Q: What does r²SCAN+rVV10 give for a (0001) slab of Y₂In₂Se₅ (P3̄m1)?
A: The surface energy γ is 0.13 J m-2.